First-principles data

Task: estimate the r2SCAN result for Al₃InP₂As₂ (Pmm2, No. 25) (+1.6% uniaxial strain parallel to [100]).
Answer: largest As–ligand distance in the first coordination shell 2.604 Å and average transverse strain -0.410 %

Q: What does PBEsol give for Ga₂Al₂P₂AsSb (Cm, No. 8) (biaxially strained by -1.5% in the (100) plane)?
A: The largest As–ligand distance in the first coordination shell is 2.473 Å and the out-of-plane strain ε⊥ for the (100) orientation is 0.782 %.

Task: estimate the r2SCAN result for MnP-type RuAs.
Answer: largest As–ligand distance in the first coordination shell 2.574 Å

Q: What does PBE give for Ta2AsP (Imm2) (-0.75% biaxial strain in the (001) plane)?
A: The largest As–ligand distance in the first coordination shell is 2.621 Å and the out-of-plane strain ε⊥ for the (001) orientation is 0.740 %.

Q: What does PBE give for Cu₂As₂O₇ (C2, No. 5) (biaxially strained by -2% in the (100) plane) (remark: not the ground state)?
A: The largest As–ligand distance in the first coordination shell is 1.765 Å and the out-of-plane strain ε⊥ for the (100) orientation is 1.402 %.

Q: What does PBEsol give for FeOsSb₃As (Pm, No. 6) (+1.5% uniaxial strain parallel to [010])?
A: The largest As–ligand distance in the first coordination shell is 2.780 Å and the average transverse strain is -0.277 %.

Q: What does PBEsol give for Ga₆As₃PSb₂ (P1, No. 1)?
A: The largest As–ligand distance in the first coordination shell is 2.485 Å.

Q: What does PBEsol give for ordered Ga₀.₂₅Al₀.₇₅As (Amm2, No. 38) (biaxially strained by +1.2% in the (100) plane)?
A: The largest As–ligand distance in the first coordination shell is 2.482 Å and the out-of-plane strain ε⊥ for the (100) orientation is -0.695 %.

Task: estimate the PBE result for TaNb3As2P2 (Cm) (-1.6% uniaxial strain along [010]).
Answer: largest As–ligand distance in the first coordination shell 2.648 Å and average transverse strain 0.547 %

Q: What does r2SCAN give for GaB₅As₆ (Pmm2, No. 25) (-2% uniaxial strain parallel to [001])?
A: The largest As–ligand distance in the first coordination shell is 2.312 Å and the average transverse strain is 0.456 %.

Q: What does PBEsol give for ordered NbAs₀.₅P₀.₅ (Imm2, No. 44) (biaxially strained by +1.6% in the (001) plane)?
A: The largest As–ligand distance in the first coordination shell is 2.611 Å and the out-of-plane strain ε⊥ for the (001) orientation is -1.463 %.

Task: estimate the PBEsol result for La2GaAl2As (Imm2).
Answer: largest As–ligand distance in the first coordination shell 2.519 Å